Simulation summary

The (11-20) surface of SnSiGe2 (R3m) (4.2 Å film, hydrogen-capped) was studied in PET-OMAD-S (machine-learned potential), where its surface energy relative to the bulk and H2 molecules equals 0.253 J/m².
Within rev-vdW-DF2, the (0001) surface of 4H-Ge (P63/mmc) (13.3 Å film, hydrogen-capped) (remark: doubtful: it includes the strain energy of another functional's geometry) is found to have a surface energy relative to the bulk and H2 molecules of 0.466 J/m².
The (111) surface of diamond cubic Si (Fd-3m) (6.3 Å film, hydrogen-capped) was studied in DFT (r2SCAN), where its surface energy relative to the bulk and H2 molecules equals 0.119 J/m².
ordered Ge0.4Si0.6(001) (C2/m) (slab thickness 16.0 Å, H-passivated) was studied in AM05 (remark: doubtful: it includes the strain energy of another functional's geometry), where its surface energy relative to the bulk and H2 molecules equals 0.325 J/m².
ordered Sn0.25Si0.75(100) (Pmn21) (slab thickness 4.0 Å, H-passivated) was studied in DFT-PBEsol, where its surface energy relative to the bulk and H2 molecules equals 0.210 J/m².
Within DFT (LDA), the (10-10) surface of 4H-SiC (P63mc) (8.0 Å film, hydrogen-capped) (remark: doubtful: it includes the strain energy of another functional's geometry) is found to have a surface energy relative to the bulk and H2 molecules of -0.149 J/m².
Within DFT (r2SCAN), GeSi3Sn2(010) (Cm) (slab thickness 8.2 Å, H-passivated) (remark: doubtful: it includes the strain energy of another functional's geometry) is found to have a surface energy relative to the bulk and H2 molecules of 0.163 J/m².
The (0001) surface of SnGe (R-3m) (14.1 Å film, hydrogen-capped) was studied in PET-MAD-S 1.6 (machine-learned potential), where its surface energy relative to the bulk and H2 molecules equals 0.520 J/m².
ordered Ge0.25Si0.75(11-20) (P3m1) (slab thickness 3.9 Å, H-passivated) was studied in DFT-PBEsol, where its surface energy relative to the bulk and H2 molecules equals 0.217 J/m².
Within DFT (r2SCAN), ordered Si0.5Ge0.5(11-20) (P-6m2) (slab thickness 11.7 Å, H-passivated) is found to have a surface energy relative to the bulk and H2 molecules of 0.241 J/m².
Within MACE-MPA-0 (machine-learned potential), ordered Si0.5Ge0.25Sn0.25(11-20) (R3m) (slab thickness 8.2 Å, H-passivated) is found to have a surface energy relative to the bulk and H2 molecules of 0.141 J/m².
The (11-20) surface of SnSi2Ge3 (P3m1) (8.2 Å film, hydrogen-capped) was studied in DFT-PBE, where its surface energy relative to the bulk and H2 molecules equals 0.196 J/m².
The (111) surface of C (Fd-3m) (10.3 Å film, hydrogen-capped) was studied in DFT (r2SCAN) (remark: doubtful: it includes the strain energy of another functional's geometry), where its surface energy relative to the bulk and H2 molecules equals -0.947 J/m².
Within optB88-vdW, the (010) surface of Ge5Si (Imm2) (12.1 Å film, hydrogen-capped) (remark: doubtful: it includes the strain energy of another functional's geometry) is found to have a surface energy relative to the bulk and H2 molecules of 0.374 J/m².
The (100) surface of Si5C (I-4m2) (5.4 Å film, hydrogen-capped) was studied in PBEsol+D3(BJ) (remark: doubtful: it includes the strain energy of another functional's geometry), where its surface energy relative to the bulk and H2 molecules equals 0.020 J/m².
The (010) surface of SnSi5 (Imm2) (5.9 Å film, hydrogen-capped) was studied in DFT-PBE (remark: doubtful: it includes the strain energy of another functional's geometry), where its surface energy relative to the bulk and H2 molecules equals 0.142 J/m².